Calculated properties

| compound | symmetry | functional | ΔHf [eV/atom] |
|---|---|---|---|
| Mg4RhPd2Au | R-3m | PET-OMat-S (machine-learned potential) | -0.64 |